Relaxed structures from a DFT study of these cases:
- H2 adsorbed on a full inhibitor layer of (diethylamino)trimethylsilane (bound by SiMe3(NEt2) → SiC7H18N* + ½ H2; 1.9 per nm²) on bare Ru(0001)
- the reaction C7H18NSi* + H2 → SiMe3(NEt2) + H* at a full inhibitor layer of (diethylamino)trimethylsilane (bound by SiMe3(NEt2) → SiC7H18N* + ½ H2; 1.9 per nm²) on bare Ru(0001)

They can include metastable forms and reference structures, such as a clean host or a free molecule. Learned potentials proposed many of the starting structures, and made any amorphous part.

A slab (C21H54N3Ru100Si3), relaxed in r2SCAN+rVV10 with the first 50 atoms held:
181
Lattice="13.485 0 0 -6.7425 11.6784 0 0 0 27.5" pbc="T T F"
Ru 0 1.557 6
Ru 2.697 1.557 6
Ru 5.394 1.557 6
Ru 8.091 1.557 6
Ru 10.788 1.557 6
Ru -1.349 3.893 6
Ru 1.348 3.893 6
Ru 4.045 3.893 6
Ru 6.742 3.893 6
Ru 9.439 3.893 6
Ru -2.697 6.229 6
Ru 0 6.229 6
Ru 2.697 6.229 6
Ru 5.394 6.229 6
Ru 8.091 6.229 6
Ru -4.046 8.564 6
Ru -1.349 8.564 6
Ru 1.348 8.564 6
Ru 4.045 8.564 6
Ru 6.742 8.564 6
Ru -5.394 10.9 6
Ru -2.697 10.9 6
Ru 0 10.9 6
Ru 2.697 10.9 6
Ru 5.394 10.9 6
Ru 1.348 0.779 8.126
Ru 4.045 0.779 8.126
Ru 6.742 0.779 8.126
Ru 9.439 0.779 8.126
Ru 12.136 0.779 8.126
Ru 0 3.114 8.126
Ru 2.697 3.114 8.126
Ru 5.394 3.114 8.126
Ru 8.091 3.114 8.126
Ru 10.788 3.114 8.126
Ru -1.349 5.45 8.126
Ru 1.348 5.45 8.126
Ru 4.045 5.45 8.126
Ru 6.742 5.45 8.126
Ru 9.439 5.45 8.126
Ru -2.697 7.786 8.126
Ru 0 7.786 8.126
Ru 2.697 7.786 8.126
Ru 5.394 7.786 8.126
Ru 8.091 7.786 8.126
Ru -4.046 10.121 8.126
Ru -1.349 10.121 8.126
Ru 1.348 10.121 8.126
Ru 4.045 10.121 8.126
Ru 6.742 10.121 8.126
Ru 0.003 1.57 10.24
Ru 4.046 3.886 10.246
Ru 6.744 3.886 10.242
Ru 9.431 3.889 10.222
Ru 2.684 6.23 10.248
Ru 5.4 6.224 10.245
Ru 1.341 8.564 10.224
Ru 4.035 8.571 10.247
Ru 6.752 8.56 10.245
Ru -0.005 10.901 10.249
Ru 2.7 10.897 10.247
Ru 2.702 1.565 10.254
Ru 5.402 1.56 10.26
Ru 8.091 1.559 10.253
Ru 10.786 1.562 10.269
Ru -1.346 3.89 10.251
Ru 1.349 3.902 10.265
Ru -2.698 6.227 10.263
Ru 0.012 6.231 10.263
Ru 8.098 6.23 10.261
Ru -4.051 8.574 10.258
Ru -1.352 8.568 10.255
Ru -5.382 10.89 10.255
Ru -2.704 10.896 10.265
Ru 5.398 10.883 10.259
Ru 9.437 0.734 12.294
Ru 1.32 0.802 12.293
Ru 4.069 0.798 12.317
Ru 6.763 0.777 12.302
Ru 12.132 0.762 12.304
Ru -0.022 3.13 12.285
Ru 2.706 3.116 12.295
Ru 5.419 3.113 12.295
Ru 10.788 3.115 12.336
Ru 9.433 5.445 12.341
Ru -1.324 5.467 12.291
Ru 4.075 5.459 12.295
Ru 6.749 5.464 12.286
Ru -2.675 7.779 12.297
Ru -0.008 7.811 12.289
Ru 2.74 7.761 12.329
Ru 5.398 7.796 12.3
Ru 8.074 7.775 12.29
Ru -1.308 10.11 12.288
Ru 1.351 10.124 12.294
Ru 4.014 10.142 12.301
Ru 6.758 10.167 12.344
Ru 8.083 3.112 12.38
Ru 1.328 5.438 12.398
Ru -4.019 10.09 12.407
C 9.326 3.799 13.986
C 3.78 6.944 14.042
C -6.535 11.5 14.058
H 0.926 0.727 14.157
H 10.395 3.387 14.196
H 9.434 4.93 14.224
H 4.163 5.86 14.174
H 4.517 0.754 14.267
H 12.751 0.241 14.486
H 1.718 3.376 14.513
H 4.625 7.53 14.463
H -2.819 8.252 14.524
H -0.541 6.127 14.66
H -4.542 7.892 14.672
N -4.05 9.94 14.782
H 10.06 0.268 14.918
H 2.836 0.985 14.892
N 1.415 5.417 14.896
H 6.774 1.012 15.017
H 3.158 4.251 15.005
H 6.779 8.066 15.031
H 0.421 8.407 14.965
C 3.807 0.544 15.106
H -0.419 4.43 15.07
C -3.742 8.512 15.087
H 1.942 9.253 15.13
H -2.018 10.292 15.11
H 6.059 3.217 15.196
C 2.094 4.136 15.228
C -0.011 5.419 15.316
Si 2.401 6.87 15.312
Si -5.745 10.378 15.326
H 1.095 11.344 15.296
C -2.971 10.744 15.425
H 6.691 4.834 15.451
C 1.362 8.411 15.524
Si 8.525 3.212 15.618
C 7.5 0.609 15.741
H 5.657 9.225 15.728
C 9.941 0.861 15.846
H 10.718 1.633 15.798
C 6.762 3.798 15.801
C 6.699 8.884 15.75
H 4.255 1.101 15.934
N 8.637 1.509 15.852
C -3.507 8.146 16.548
H -3.041 10.624 16.511
C 1.928 3.563 16.631
H -3.447 7.059 16.614
H 1.15 8.603 16.581
H 2.598 2.706 16.723
H 0.913 3.206 16.809
C -0.336 5.784 16.763
H 6.909 8.509 16.755
H 1.675 0.589 16.869
H 6.45 3.768 16.85
H 10.611 3.781 16.886
H 9.456 5.113 16.924
H -1.422 5.758 16.884
H -2.57 8.546 16.937
C -5.61 11.325 16.949
C 9.548 4.025 16.97
H 3.966 5.791 16.964
C 3.275 6.637 16.964
H -0.009 6.794 17.006
H 4.468 11.204 16.969
H -0.733 11.275 16.953
C 3.464 11.634 17.042
C 6.801 0.342 17.071
H 3.87 7.539 17.148
H 2.757 10.803 17.075
H -4.321 8.474 17.198
H -6.624 11.563 17.284
H 2.193 4.273 17.414
H 6.354 1.259 17.465
H 0.093 5.101 17.492
H -5.141 10.731 17.739
H 2.584 6.527 17.804
H 0.764 11.65 17.816
H 10.132 0.509 17.981
H 9.206 3.702 17.956

A slab (C21H56N3Ru100Si3), relaxed in r2SCAN+rVV10 with the first 50 atoms held:
183
Lattice="13.485 0 0 -6.7425 11.6784 0 0 0 27.5" pbc="T T F"
Ru 0 1.557 6
Ru 2.697 1.557 6
Ru 5.394 1.557 6
Ru 8.091 1.557 6
Ru 10.788 1.557 6
Ru -1.349 3.893 6
Ru 1.348 3.893 6
Ru 4.045 3.893 6
Ru 6.742 3.893 6
Ru 9.439 3.893 6
Ru -2.697 6.229 6
Ru 0 6.229 6
Ru 2.697 6.229 6
Ru 5.394 6.229 6
Ru 8.091 6.229 6
Ru -4.046 8.564 6
Ru -1.349 8.564 6
Ru 1.348 8.564 6
Ru 4.045 8.564 6
Ru 6.742 8.564 6
Ru -5.394 10.9 6
Ru -2.697 10.9 6
Ru 0 10.9 6
Ru 2.697 10.9 6
Ru 5.394 10.9 6
Ru 1.348 0.779 8.126
Ru 4.045 0.779 8.126
Ru 6.742 0.779 8.126
Ru 9.439 0.779 8.126
Ru 12.136 0.779 8.126
Ru 0 3.114 8.126
Ru 2.697 3.114 8.126
Ru 5.394 3.114 8.126
Ru 8.091 3.114 8.126
Ru 10.788 3.114 8.126
Ru -1.349 5.45 8.126
Ru 1.348 5.45 8.126
Ru 4.045 5.45 8.126
Ru 6.742 5.45 8.126
Ru 9.439 5.45 8.126
Ru -2.697 7.786 8.126
Ru 0 7.786 8.126
Ru 2.697 7.786 8.126
Ru 5.394 7.786 8.126
Ru 8.091 7.786 8.126
Ru -4.046 10.121 8.126
Ru -1.349 10.121 8.126
Ru 1.348 10.121 8.126
Ru 4.045 10.121 8.126
Ru 6.742 10.121 8.126
Ru 0.006 1.565 10.243
Ru 8.089 1.562 10.244
Ru 4.045 3.885 10.246
Ru 6.745 3.888 10.239
Ru 9.431 3.891 10.219
Ru 5.401 6.223 10.237
Ru 1.341 8.561 10.221
Ru 4.034 8.568 10.243
Ru 6.751 8.559 10.249
Ru -0.006 10.901 10.243
Ru 2.7 10.898 10.238
Ru 2.701 1.564 10.259
Ru 5.402 1.561 10.26
Ru 10.787 1.563 10.266
Ru -1.346 3.892 10.251
Ru 1.352 3.9 10.262
Ru -2.695 6.224 10.263
Ru 0.011 6.229 10.262
Ru 2.683 6.231 10.252
Ru 8.098 6.232 10.258
Ru -4.053 8.576 10.255
Ru -1.349 8.566 10.251
Ru -5.379 10.891 10.252
Ru -2.703 10.896 10.261
Ru 5.402 10.88 10.259
Ru 1.322 0.797 12.306
Ru 4.073 0.794 12.316
Ru 6.755 0.784 12.293
Ru 9.44 0.754 12.308
Ru 12.133 0.797 12.29
Ru -0.025 3.121 12.28
Ru 2.707 3.114 12.295
Ru 5.422 3.115 12.292
Ru 10.783 3.111 12.336
Ru 9.431 5.446 12.336
Ru -1.323 5.463 12.292
Ru 4.073 5.461 12.293
Ru 6.751 5.469 12.282
Ru 2.724 7.734 12.337
Ru -2.673 7.776 12.295
Ru 0.003 7.808 12.288
Ru 5.408 7.778 12.307
Ru 8.087 7.767 12.292
Ru -1.296 10.111 12.279
Ru 1.341 10.116 12.309
Ru 4.015 10.143 12.337
Ru 8.087 3.113 12.37
Ru 1.322 5.428 12.4
Ru -4.001 10.085 12.401
Ru 6.784 10.178 12.39
H 5.403 9.396 13.325
H 2.681 10.863 13.415
C 9.302 3.823 13.992
C 3.727 6.898 14.07
C -6.404 11.451 14.132
H 1.021 0.699 14.202
H 4.597 0.775 14.24
H 10.35 3.394 14.226
H 9.427 4.956 14.213
H 4.117 5.82 14.189
H -2.661 8.235 14.415
H 1.763 3.298 14.463
H 4.562 7.485 14.502
H 12.873 0.152 14.561
H -0.582 5.969 14.689
H -4.377 7.849 14.672
N -3.902 9.901 14.766
H 2.924 0.936 14.915
N 1.4 5.322 14.889
H 6.965 0.906 15.011
H 5.994 3.019 15.044
H 3.182 4.209 14.967
H 6.901 8.032 15.005
H 0.312 8.255 14.974
C -3.559 8.476 15.035
H -1.862 10.294 15.01
C 3.913 0.522 15.091
H 10.369 0.646 15.085
H -0.398 4.27 15.069
C 2.122 4.057 15.19
H 1.792 9.165 15.16
H 6.44 4.696 15.323
C -0.019 5.268 15.325
Si 2.343 6.794 15.328
Si -5.577 10.32 15.366
C -2.812 10.715 15.376
H 1.406 11.369 15.373
C 1.248 8.296 15.54
Si 8.428 3.28 15.605
C 6.602 3.672 15.678
C 7.685 0.593 15.784
C 6.909 8.797 15.785
H 4.368 1.073 15.92
H 5.872 9.131 15.912
C 10.08 1.128 16.034
N 8.707 1.617 15.956
H 10.746 1.991 16.147
H -3.12 7.005 16.508
C -3.209 8.091 16.468
H -2.83 10.569 16.461
H 2.681 2.61 16.646
C 1.984 3.448 16.58
H 1.019 8.468 16.597
H 6.246 3.608 16.712
H 7.233 8.35 16.728
H 0.982 3.055 16.758
H 8.977 5.362 16.832
C -0.326 5.597 16.785
H -2.254 8.507 16.793
H -1.404 5.516 16.936
H -0.522 11.127 16.901
H 1.877 0.484 16.956
H 10.322 4.224 16.954
C 9.233 4.306 16.957
H 3.929 5.751 16.981
H -0.045 6.62 17.034
C 3.21 6.574 16.986
C -5.403 11.216 17.015
C 6.938 0.257 17.071
H 2.998 10.923 17.061
C 10.337 0.152 17.175
H 3.776 7.492 17.183
H -3.98 8.39 17.181
H 4.646 11.532 17.175
H 6.396 1.129 17.444
H 2.236 4.147 17.376
H -6.408 11.437 17.386
H 0.159 4.929 17.492
H 2.518 6.432 17.819
H -4.913 10.595 17.77
H 8.874 3.989 17.94
H 0.887 11.617 17.852
H 10.102 0.6 18.143

A slab (C21H56N3Ru100Si3), relaxed in r2SCAN+rVV10 with the first 50 atoms held:
183
Lattice="13.485 0 0 -6.7425 11.6784 0 0 0 27.5" pbc="T T F"
Ru 0 1.557 6
Ru 2.697 1.557 6
Ru 5.394 1.557 6
Ru 8.091 1.557 6
Ru 10.788 1.557 6
Ru -1.349 3.893 6
Ru 1.348 3.893 6
Ru 4.045 3.893 6
Ru 6.742 3.893 6
Ru 9.439 3.893 6
Ru -2.697 6.229 6
Ru 0 6.229 6
Ru 2.697 6.229 6
Ru 5.394 6.229 6
Ru 8.091 6.229 6
Ru -4.046 8.564 6
Ru -1.349 8.564 6
Ru 1.348 8.564 6
Ru 4.045 8.564 6
Ru 6.742 8.564 6
Ru -5.394 10.9 6
Ru -2.697 10.9 6
Ru 0 10.9 6
Ru 2.697 10.9 6
Ru 5.394 10.9 6
Ru 1.348 0.779 8.126
Ru 4.045 0.779 8.126
Ru 6.742 0.779 8.126
Ru 9.439 0.779 8.126
Ru 12.136 0.779 8.126
Ru 0 3.114 8.126
Ru 2.697 3.114 8.126
Ru 5.394 3.114 8.126
Ru 8.091 3.114 8.126
Ru 10.788 3.114 8.126
Ru -1.349 5.45 8.126
Ru 1.348 5.45 8.126
Ru 4.045 5.45 8.126
Ru 6.742 5.45 8.126
Ru 9.439 5.45 8.126
Ru -2.697 7.786 8.126
Ru 0 7.786 8.126
Ru 2.697 7.786 8.126
Ru 5.394 7.786 8.126
Ru 8.091 7.786 8.126
Ru -4.046 10.121 8.126
Ru -1.349 10.121 8.126
Ru 1.348 10.121 8.126
Ru 4.045 10.121 8.126
Ru 6.742 10.121 8.126
Ru 0.006 1.566 10.244
Ru 8.089 1.562 10.244
Ru 4.045 3.887 10.249
Ru 6.744 3.889 10.237
Ru 9.43 3.891 10.22
Ru 5.4 6.224 10.237
Ru 1.341 8.563 10.221
Ru 4.033 8.569 10.245
Ru 6.75 8.561 10.249
Ru -0.005 10.902 10.243
Ru 2.7 10.9 10.24
Ru 2.7 1.564 10.261
Ru 5.402 1.561 10.259
Ru 10.787 1.565 10.266
Ru -1.348 3.892 10.253
Ru 1.351 3.9 10.26
Ru -2.694 6.224 10.263
Ru 0.01 6.229 10.262
Ru 2.682 6.233 10.253
Ru 8.098 6.232 10.256
Ru -4.053 8.575 10.253
Ru -1.349 8.566 10.251
Ru -5.379 10.891 10.253
Ru -2.702 10.896 10.261
Ru 5.403 10.881 10.26
Ru 1.322 0.792 12.308
Ru 4.074 0.793 12.317
Ru 6.757 0.783 12.288
Ru 9.439 0.758 12.312
Ru 12.13 0.801 12.286
Ru -0.028 3.116 12.279
Ru 2.703 3.114 12.296
Ru 5.42 3.114 12.291
Ru 10.778 3.111 12.34
Ru 9.43 5.446 12.333
Ru -1.325 5.462 12.293
Ru 4.069 5.468 12.293
Ru 6.749 5.476 12.279
Ru 2.721 7.736 12.338
Ru -2.673 7.775 12.295
Ru 0.005 7.808 12.289
Ru 5.411 7.785 12.304
Ru 8.085 7.767 12.29
Ru -1.293 10.114 12.278
Ru 1.343 10.121 12.312
Ru 4.015 10.145 12.339
Ru 8.086 3.115 12.365
Ru 1.321 5.424 12.397
Ru -3.995 10.081 12.4
Ru 6.787 10.177 12.393
H 5.404 9.398 13.334
H 2.691 10.876 13.426
C 9.259 3.843 14.006
C 3.685 6.906 14.088
C -6.36 11.419 14.147
H 1.054 0.676 14.209
H 4.635 0.772 14.224
H 9.413 4.98 14.199
H 4.092 5.835 14.196
H 10.277 3.39 14.275
H 1.828 3.267 14.422
H -2.598 8.228 14.39
H 4.508 7.502 14.527
H 12.92 0.108 14.579
H -0.617 5.842 14.659
H -4.31 7.828 14.676
N -3.849 9.884 14.76
H 2.958 0.919 14.904
H 5.914 2.925 14.89
N 1.39 5.272 14.87
H 0.209 8.151 14.935
H -0.364 4.147 15.018
H 3.21 4.223 14.957
H 6.965 8 14.995
C -3.491 8.462 15.023
H -1.81 10.293 14.976
C 3.951 0.512 15.075
H 7.132 0.932 15.071
H 6.2 4.649 15.106
C 2.155 4.031 15.162
H 1.637 9.132 15.18
C -0.029 5.156 15.291
Si 2.285 6.77 15.325
H 11.282 1.598 15.351
Si -5.521 10.292 15.372
C -2.759 10.706 15.356
C 6.427 3.66 15.52
C 1.128 8.227 15.526
H 1.692 11.551 15.5
Si 8.281 3.418 15.602
H 3.916 11.67 15.698
C 6.975 8.759 15.781
C 7.809 0.681 15.898
H 4.404 1.065 15.903
H 5.939 9.087 15.918
C 10.964 0.933 16.161
N 8.625 1.845 16.211
C -3.11 8.083 16.45
H -2.759 10.557 16.441
C 2.02 3.397 16.542
H 6.017 3.608 16.537
H -3.002 6.999 16.489
H 2.745 2.583 16.604
H 8.506 5.674 16.552
H 0.861 8.365 16.579
H 1.03 2.968 16.702
H 7.308 8.306 16.719
H 11.827 0.734 16.803
C -0.369 5.45 16.751
H -2.16 8.518 16.761
H -0.315 10.962 16.801
C 8.866 4.688 16.859
H 9.953 4.746 16.939
H -1.435 5.261 16.897
H 1.901 0.459 16.97
C 9.835 1.562 16.971
H 3.869 5.765 17.001
H -0.19 6.495 17.003
C 3.126 6.566 16.999
C -5.339 11.169 17.029
C 7.001 0.169 17.086
H 3.658 7.497 17.217
H -3.878 8.365 17.174
H 6.311 0.936 17.447
H 10.191 2.494 17.418
H 2.239 4.094 17.35
H -6.343 11.341 17.43
H 0.175 4.829 17.458
H 9.586 0.904 17.814
H 2.422 6.394 17.817
H -4.803 10.557 17.761
H 8.461 4.477 17.852
H 0.906 11.562 17.919

A slab (C21H54N3Ru100Si3), relaxed in r2SCAN+rVV10 with the first 50 atoms held:
181
Lattice="13.485 0 0 -6.7425 11.6784 0 0 0 27.5" pbc="T T F"
Ru 0 1.557 6
Ru 2.697 1.557 6
Ru 5.394 1.557 6
Ru 8.091 1.557 6
Ru 10.788 1.557 6
Ru -1.349 3.893 6
Ru 1.348 3.893 6
Ru 4.045 3.893 6
Ru 6.742 3.893 6
Ru 9.439 3.893 6
Ru -2.697 6.229 6
Ru 0 6.229 6
Ru 2.697 6.229 6
Ru 5.394 6.229 6
Ru 8.091 6.229 6
Ru -4.046 8.564 6
Ru -1.349 8.564 6
Ru 1.348 8.564 6
Ru 4.045 8.564 6
Ru 6.742 8.564 6
Ru -5.394 10.9 6
Ru -2.697 10.9 6
Ru 0 10.9 6
Ru 2.697 10.9 6
Ru 5.394 10.9 6
Ru 1.348 0.779 8.126
Ru 4.045 0.779 8.126
Ru 6.742 0.779 8.126
Ru 9.439 0.779 8.126
Ru 12.136 0.779 8.126
Ru 0 3.114 8.126
Ru 2.697 3.114 8.126
Ru 5.394 3.114 8.126
Ru 8.091 3.114 8.126
Ru 10.788 3.114 8.126
Ru -1.349 5.45 8.126
Ru 1.348 5.45 8.126
Ru 4.045 5.45 8.126
Ru 6.742 5.45 8.126
Ru 9.439 5.45 8.126
Ru -2.697 7.786 8.126
Ru 0 7.786 8.126
Ru 2.697 7.786 8.126
Ru 5.394 7.786 8.126
Ru 8.091 7.786 8.126
Ru -4.046 10.121 8.126
Ru -1.349 10.121 8.126
Ru 1.348 10.121 8.126
Ru 4.045 10.121 8.126
Ru 6.742 10.121 8.126
Ru 0.003 1.569 10.24
Ru 4.046 3.886 10.246
Ru 6.744 3.886 10.241
Ru 9.431 3.889 10.223
Ru 2.684 6.23 10.248
Ru 5.4 6.224 10.245
Ru 1.341 8.564 10.224
Ru 4.035 8.571 10.247
Ru 6.752 8.56 10.245
Ru -0.004 10.901 10.249
Ru 2.701 10.896 10.247
Ru 2.702 1.565 10.255
Ru 5.402 1.56 10.261
Ru 8.091 1.558 10.252
Ru 10.787 1.562 10.27
Ru -1.346 3.889 10.251
Ru 1.349 3.902 10.265
Ru -2.698 6.227 10.263
Ru 0.012 6.23 10.263
Ru 8.098 6.23 10.26
Ru -4.051 8.574 10.257
Ru -1.351 8.568 10.254
Ru -5.382 10.89 10.255
Ru -2.704 10.896 10.265
Ru 5.398 10.883 10.258
Ru 9.439 0.732 12.294
Ru 1.321 0.801 12.295
Ru 4.069 0.798 12.317
Ru 6.764 0.778 12.301
Ru 12.134 0.763 12.303
Ru -0.022 3.128 12.285
Ru 2.705 3.116 12.296
Ru 5.418 3.114 12.294
Ru 10.788 3.117 12.337
Ru 9.433 5.447 12.34
Ru -1.324 5.465 12.291
Ru 4.075 5.459 12.295
Ru 6.748 5.464 12.286
Ru -2.676 7.779 12.297
Ru -0.007 7.81 12.288
Ru 2.738 7.761 12.329
Ru 5.398 7.796 12.3
Ru 8.074 7.774 12.29
Ru -1.306 10.109 12.287
Ru 1.351 10.124 12.292
Ru 4.015 10.14 12.301
Ru 6.76 10.167 12.345
Ru 8.083 3.112 12.379
Ru 1.328 5.437 12.399
Ru -4.017 10.09 12.406
C 9.316 3.805 13.989
C 3.778 6.945 14.045
C -6.525 11.492 14.064
H 0.932 0.72 14.161
H 10.38 3.391 14.205
H 9.427 4.937 14.223
H 4.16 5.862 14.176
H 4.531 0.76 14.264
H 12.761 0.23 14.494
H 1.729 3.373 14.512
H 4.622 7.532 14.469
H -2.796 8.254 14.504
H -0.545 6.106 14.659
H -4.517 7.887 14.672
N -4.032 9.936 14.776
H 10.066 0.363 14.859
H 2.847 0.983 14.889
N 1.416 5.412 14.895
H 6.767 1.021 15.032
H 3.166 4.254 15.002
H 6.799 8.058 15.012
H 0.409 8.402 14.963
C 3.819 0.545 15.102
H -0.408 4.411 15.073
C -3.715 8.51 15.077
H 1.928 9.251 15.137
H -2 10.295 15.098
H 6.033 3.199 15.152
C 2.102 4.134 15.226
C -0.009 5.404 15.316
Si 2.395 6.87 15.312
Si -5.727 10.367 15.326
H 1.116 11.365 15.258
H 6.636 4.823 15.436
C -2.953 10.744 15.416
C 1.349 8.406 15.525
Si 8.493 3.227 15.616
C 7.507 0.609 15.737
C 6.729 8.864 15.745
H 5.685 9.199 15.748
C 9.942 0.904 15.819
H 10.706 1.689 15.814
C 6.717 3.784 15.774
H 4.267 1.1 15.932
N 8.628 1.528 15.869
C -3.459 8.143 16.534
H -3.02 10.621 16.502
C 1.942 3.56 16.63
H -3.387 7.057 16.597
H 1.134 8.591 16.582
H 2.614 2.704 16.718
H 6.96 8.474 16.741
H 0.928 3.199 16.81
H 6.391 3.736 16.819
C -0.335 5.77 16.762
H 1.699 0.569 16.876
H 10.545 3.849 16.912
H 9.362 5.157 16.918
H -1.418 5.71 16.893
H -2.52 8.551 16.911
H -0.698 11.213 16.929
H 4.495 11.202 16.851
C 9.477 4.073 16.976
H 3.968 5.81 16.971
C 3.265 6.647 16.967
H -0.038 6.792 16.995
H 2.791 10.774 16.953
C -5.591 11.307 16.952
C 3.488 11.614 16.96
C 6.826 0.287 17.064
H 3.847 7.557 17.153
H -4.268 8.461 17.195
H -6.605 11.55 17.285
H 2.207 4.269 17.412
H 6.371 1.184 17.493
H 0.123 5.106 17.493
H -5.128 10.709 17.742
H 2.572 6.528 17.804
H 0.803 11.581 17.788
H 10.16 0.433 17.93
H 9.123 3.751 17.958

A slab (C21H54N3Ru100Si3), relaxed in r2SCAN+rVV10 with the first 50 atoms held:
181
Lattice="13.485 0 0 -6.7425 11.6784 0 0 0 27.5" pbc="T T F"
Ru 0 1.557 6
Ru 2.697 1.557 6
Ru 5.394 1.557 6
Ru 8.091 1.557 6
Ru 10.788 1.557 6
Ru -1.349 3.893 6
Ru 1.348 3.893 6
Ru 4.045 3.893 6
Ru 6.742 3.893 6
Ru 9.439 3.893 6
Ru -2.697 6.229 6
Ru 0 6.229 6
Ru 2.697 6.229 6
Ru 5.394 6.229 6
Ru 8.091 6.229 6
Ru -4.046 8.564 6
Ru -1.349 8.564 6
Ru 1.348 8.564 6
Ru 4.045 8.564 6
Ru 6.742 8.564 6
Ru -5.394 10.9 6
Ru -2.697 10.9 6
Ru 0 10.9 6
Ru 2.697 10.9 6
Ru 5.394 10.9 6
Ru 1.348 0.779 8.126
Ru 4.045 0.779 8.126
Ru 6.742 0.779 8.126
Ru 9.439 0.779 8.126
Ru 12.136 0.779 8.126
Ru 0 3.114 8.126
Ru 2.697 3.114 8.126
Ru 5.394 3.114 8.126
Ru 8.091 3.114 8.126
Ru 10.788 3.114 8.126
Ru -1.349 5.45 8.126
Ru 1.348 5.45 8.126
Ru 4.045 5.45 8.126
Ru 6.742 5.45 8.126
Ru 9.439 5.45 8.126
Ru -2.697 7.786 8.126
Ru 0 7.786 8.126
Ru 2.697 7.786 8.126
Ru 5.394 7.786 8.126
Ru 8.091 7.786 8.126
Ru -4.046 10.121 8.126
Ru -1.349 10.121 8.126
Ru 1.348 10.121 8.126
Ru 4.045 10.121 8.126
Ru 6.742 10.121 8.126
Ru 0.005 1.57 10.247
Ru 4.05 3.893 10.25
Ru 6.745 3.885 10.243
Ru 9.429 3.891 10.223
Ru 5.394 6.227 10.246
Ru 1.343 8.563 10.231
Ru 4.032 8.564 10.246
Ru 6.749 8.56 10.247
Ru -0.004 10.901 10.246
Ru 2.7 10.899 10.243
Ru 2.703 1.565 10.26
Ru 5.399 1.557 10.253
Ru 8.091 1.56 10.25
Ru 10.787 1.564 10.27
Ru -1.347 3.891 10.253
Ru 1.344 3.901 10.262
Ru -2.695 6.225 10.263
Ru 0.008 6.226 10.263
Ru 2.685 6.232 10.251
Ru 8.099 6.228 10.255
Ru -4.052 8.576 10.252
Ru -1.354 8.57 10.256
Ru -5.383 10.891 10.256
Ru -2.704 10.897 10.265
Ru 5.399 10.886 10.265
Ru 9.44 0.737 12.294
Ru 1.325 0.792 12.304
Ru 4.072 0.792 12.315
Ru 6.765 0.774 12.299
Ru 12.127 0.774 12.304
Ru -0.021 3.123 12.291
Ru 2.707 3.118 12.291
Ru 5.421 3.119 12.296
Ru 10.782 3.121 12.341
Ru 4.089 5.428 12.269
Ru 9.433 5.444 12.339
Ru -1.332 5.461 12.293
Ru 6.714 5.477 12.288
Ru -2.684 7.777 12.294
Ru -0.012 7.805 12.298
Ru 2.734 7.789 12.328
Ru 5.409 7.799 12.291
Ru 8.068 7.77 12.287
Ru -1.311 10.122 12.281
Ru 1.341 10.145 12.286
Ru 4.029 10.132 12.298
Ru 6.758 10.168 12.345
Ru 8.082 3.112 12.37
Ru 1.357 5.446 12.393
Ru -4.017 10.086 12.405
C 9.275 3.819 14
C -6.493 11.444 14.093
H 0.962 0.671 14.183
H 10.325 3.397 14.236
H 9.389 4.95 14.227
H 4.496 0.749 14.287
H 2.449 3.535 14.367
C 3.296 7.761 14.384
H -2.757 8.217 14.431
H 12.796 0.174 14.528
H 4.244 7.243 14.61
H -4.477 7.826 14.627
H -0.586 5.359 14.652
H -0.381 7.758 14.679
H 3.535 4.855 14.823
N 1.5 5.353 14.837
H 3.411 8.792 14.76
N -4.003 9.879 14.768
H 10.279 0.638 14.917
H 0.124 3.783 14.924
H 2.851 0.933 14.998
H 6.895 0.887 14.973
H 5.937 2.943 15.02
H 6.799 8.007 14.95
C -3.671 8.449 15.027
H -1.968 10.253 15.05
C 3.832 0.491 15.148
C 2.583 4.377 15.089
H 0.641 9.104 15.172
H 1.361 11.347 15.234
H 6.357 4.624 15.312
C 0.173 4.833 15.252
Si -5.694 10.296 15.334
Si 1.932 7.025 15.395
C 0.38 8.068 15.412
C -2.918 10.679 15.406
Si 8.371 3.239 15.585
C 7.64 0.544 15.709
C 6.539 3.6 15.656
C 6.769 8.78 15.722
H 5.727 9.112 15.788
C 10.029 1.071 15.906
N 8.658 1.566 15.904
H 4.311 1.006 15.985
H 10.707 1.923 16.038
H -0.097 8.059 16.396
H 3.623 3.137 16.464
C 2.7 3.718 16.459
H -3.203 6.953 16.466
C -3.373 8.031 16.463
H -2.955 10.521 16.489
H 1.874 3.028 16.643
H 6.192 3.519 16.692
C -0.235 4.945 16.719
H 7.038 8.341 16.687
H -1.201 4.45 16.834
H 2.971 10.813 16.837
H -0.533 11.018 16.81
H 1.726 0.47 16.926
H 8.8 5.3 16.881
H -2.473 8.502 16.859
H 4.628 11.401 16.915
C 10.324 0.031 16.977
C 6.931 0.139 16.998
H 10.21 4.248 16.981
C 9.119 4.258 16.975
H -0.365 5.984 17.024
C -5.536 11.191 16.986
H -4.203 8.243 17.14
C 2.561 7.001 17.174
H 2.749 4.435 17.276
H 3.538 6.521 17.259
H 6.399 0.992 17.426
H 0.464 4.473 17.406
H -6.543 11.387 17.365
H 2.697 8.047 17.471
H -5.026 10.578 17.735
H 0.901 11.465 17.745
H 8.772 3.888 17.943
H 1.881 6.542 17.895
H 10.134 0.424 17.979
